Simulation summary

## AlN(0001) surface precovered with 3/4 ML OH and 1/4 ML H₂O atop Al, with 4.0 HF per nm² then adsorbed, 1.00 nm² supercell
r2SCAN+rVV10 results
remark: a rebuilt layer, which a real surface needn't reach; from a provisional projection; the polar slab has an unscreened field; the starting surface has a lower form
bond-averaged H-N ICOHP for added H atoms with N coordination number 1: -9.09 eV
⟨ICOBI⟩(H–N), added H, CN_N = 1: 0.81

## β-Si₃N₄(0001) surface bearing 6.0 OH and 6.0 NH per nm², with 2.7 HF per nm² adsorbed, 1.50 nm² supercell
r2SCAN+rVV10 results
remark: a rebuilt layer, which a real surface needn't reach; from a provisional projection; the starting surface has a lower form
bond-averaged H-N ICOHP for added H atoms with N coordination number 1: -8.82 eV
⟨ICOBI⟩(H–N), added H, CN_N = 1: 0.87

## GaN(101̄0) (one NH₂ per top Ga, one H per top N) after HF adsorption of 8.1 nm⁻², 0.99 nm² supercell
r2SCAN+rVV10 results
remark: from a provisional projection
bond-averaged H-N ICOHP for added H atoms with N coordination number 1: -8.50 eV
⟨ICOBI⟩(H–N), added H, CN_N = 1: 0.80